DFT results

With TM, we obtain for Ag4CaSb2 [R-3m, rhombohedral] a N(E) within ~0.2 eV of EF of 0.166 states/eV per atom.
With r2SCAN+rVV10, we obtain for ScZnIn [F-43m, cubic] a N(E) within ~0.2 eV of EF of 0.203 states/eV per atom and an average electron speed at the Fermi level of 3.966 10⁵ m/s.
With AM05, we obtain for GaAlNAs [P2221] (+1% biaxial strain in the (010) plane) (remark: doubtful: the average over energy may be far from the value at the Fermi level itself, and can even change the other way) a N(E) within ~0.2 eV of EF of 0.171 states/eV per atom.
Calculations on WC-type NbN [P-6m2] with r²SCAN yield a N(E) within ~0.2 eV of EF of 0.089 states/eV per atom.
With HSE, we obtain for HfNb2Mo [P4/mmm, tetragonal] a N(E) within ~0.2 eV of EF of 0.929 states/eV per atom and an average electron speed at the Fermi level of 4.697 10⁵ m/s.
Calculations on FeB2 [R-3m, rhombohedral] with vdW-DF-cx yield a N(E) within ~0.2 eV of EF of 0.574 states/eV per atom.
Calculations on TiCr2Mn [F-43m] with BEEF-vdW yield a N(E) within ~0.2 eV of EF of 0.739 states/eV per atom, an average electron speed at the Fermi level of 3.799 10⁵ m/s, a G_VRH of 85.90 GPa, an E_VRH of 227.5 GPa, an elastic stiffness c11 of 396.7 GPa and an elastic stiffness c12 of 124.7 GPa.
Calculations on Mo2Si [I4/mcm, tetragonal] with GGA-PBEsol yield a N(E) within ~0.2 eV of EF of 0.772 states/eV per atom, a direction-averaged Drude plasma frequency of 4.908 eV, a Drude plasma frequency for light polarized in the basal plane of 4.127 eV, a c-axis Drude plasma frequency of 6.180 eV, a directionally averaged resistivity–mean free path product of 9.110 10⁻¹⁶ Ω m² and an in-plane ρλ product of 12.53 10⁻¹⁶ Ω m².